DFT results

Task: estimate the GGA-PBEsol result for Zn₄STe₃ (#156).
Answer: computed largest eigenvalue gap in the neighborhood of the Fermi level 0.401 eV and computed highest occupied to lowest unoccupied eigenvalue gap 0.401 eV

Task: estimate the PET-OMat-S (machine-learned potential) result for the (100) surface plane of Co-Pd-Ni compound CoPdNi₂ (#119) (8.9 Å thin film).
Answer: E_surf 2.11 J m-2